Calculations on the band of the Si-O stretch of OH bonded to Hf and Si (mixed with the motion of the slab's own bonds; one mode per cell) at the reacting site after the step O-H* + HfBr4 → O-HfBr3* + HBr on α-cristobalite SiO2(101) with 4.9 single silanols per nm² (1.6 nm² cell) with rev-vdW-DF2 (remark: the product may have lower forms) yield an average length of the stretching bonds of 1.689 angstrom. Calculations on the band of the symmetric Si-H stretch of SiH2 bonded to C and Si (one mode per cell) at the reacting site after the step Si2H6(g) → Si2H5* + H* (at the two atoms of one dimer (bare Si and bare C)) on clean Si(001)-2×1 (2.4 nm² cell) with r²SCAN+rVV10 (remark: the product may have lower forms) yield an average length of the stretching bonds of 1.490 angstrom and an axial component of the bond's Cartesian interatomic force constant of 16.0 eV/Å².